First-principles data

Cl substituting for Br (Cl<sub>Br</sub>) (next to 3 Mn) in a sheet of PbMn<sub>2</sub>Br<sub>6</sub> (substitution level 1/18) was studied in LDA, where its ionization potential equals 6.58 eV.